Be(NH3)2Cl2 in P2_1/c by r2SCAN+rVV10 -> average volume per atom 11 Å³/atom
Ra2Cu2NpSe5 in C2/m by r2SCAN+rVV10 -> ΔE_hull 0.0 meV atom⁻¹, E_coh per atom 4.54 eV per atom, mass per unit volume 7.49 g/cm3, ΔE_f with SOC -1.526 eV per atom
Zr5ZnIn3 in P6_3/mcm by DFT (r2SCAN) -> electron occupation of the 4d subshell per zirconium atom 3.1, band center ε_4d − E_F of occupied Zr states -1.36 eV, electron occupation of the 3d subshell per zinc atom 9.9, band center ε_3d − E_F of occupied Zn states -7.24 eV, electron occupation of the 5s subshell per indium atom 1.2, band center ε_5s − E_F of occupied In states -5.74 eV
Mn2PtZn in F-43m by DFT (r2SCAN) -> mean atoms-in-molecules (AIM) basin volume for Mn 11.9 Å3, mean atoms-in-molecules (AIM) basin volume for Pt 21.7 Å3, mean atoms-in-molecules (AIM) basin volume for Zn 12.2 Å3
BaNiRuO6 in C2 by r2SCAN+U -> largest sphere-integrated spin magnetic moment 0.96 Bohr magnetons
Na2BaSnTe4 in I-42m by r2SCAN+rVV10 -> ΔE_hull 0.0 meV atom⁻¹, E_coh per atom 3.31 eV per atom, mass per unit volume 5.06 g/cm3, ΔE_f with SOC -1.055 eV per atom
Sr3Ni3Si7 in Amm2 by DFT (r2SCAN) -> absorptive part of the interband relative permittivity at 3 eV 14, absorptive part of the interband relative permittivity at 5 eV 8.3
Ba2Au2Bi in Immm by r2SCAN+rVV10 -> enthalpy of formation -0.9 eV per atom